Calculated properties

According to PBEsol ΔSCF on r²SCAN+rVV10 geometries, an O atom (in C3H7O; bonded to C, and to Hf of the surface; accepting an H bond from O) of reacted iPrOH (split into C3H7O (on Hf) and H (on O)) on bare (001) surface of monoclinic HfO2 (adsorbed at an areal density of 0.95/nm²) (remark: its lab check passed, but had no case like this; the surface is metastable, as it has a lower form; other products may be lower) has a binding energy E_b of the oxygen 1s level with respect to the vacuum level of the surface without adsorbates (calibrated to one measured line) of 536.78 eV and an O 1s binding energy shift relative to the substrate peak of 0.60 eV.